First-principles data

Calculations on Sc on Zr's site next to interstitial H in monoclinic ZrO2 [P21/c] (charge -1, spin 1/2, about C1 symmetry, nucleus: Zr with 7 O at 2.09 to 2.26 Å, 3.35 Å from the atom with the most spin) with PBEsol on HSE06 geometries (remark: hardly checked against measurements for such a metal; this charge is never the stable one; much of the isotropic part may be the PAW potential's error; the isotropic part is numerically unsure by about 3 MHz; the orbital term is left out, and may be large; the isotropic part lacks core polarization) yield an isotropic ⁹¹Zr hyperfine coupling a of 17.7 MHz.